Computed values

r2SCAN+rVV10 gives isolated Cd atom on a suspended pristine 1T-PtS2 monolayer (where it lands) a Bader charge of Cd of 0.42 e, a Hirshfeld moment of Cd of 0.00 μB, a net spin moment of 0.0 μB and a shortest Cd-S distance of 2.86 Å.
r2SCAN gives Cd replacing Si in MoSi2 in I4/mmm, tetragonal a Bader charge of Cd of 0.03 e, a magnetic moment of Cd of 0 μB, a relaxation volume of 8.4 Å³, a shortest Cd-Si distance of 2.62 Å and a shortest Cd-Mo distance of 2.69 Å.
r2SCAN gives Cd interstitial migration in WN in Pm-3m, cubic a Bader charge of Cd (at the transition state) of -0.03 e, a magnetic moment of Cd (at the transition state) of 0 μB, a relaxation volume (at the transition state) of 21.8 Å³, a shortest Cd-W distance (at the transition state) of 2.43 Å and a shortest Cd-N distance (at the transition state) of 2.88 Å.
r2SCAN gives Cd diffusing by the vacancy mechanism in HfN in Fm-3m, cubic (on N's site, paired with a vacancy of N) a Bader charge of Cd (at the transition state) of -1.03 e, a magnetic moment of Cd (at the transition state) of 0 μB, a relaxation volume (at the transition state) of 24.9 Å³, a shortest Cd-N distance (at the transition state) of 2.11 Å and a shortest Cd-Hf distance (at the transition state) of 2.50 Å.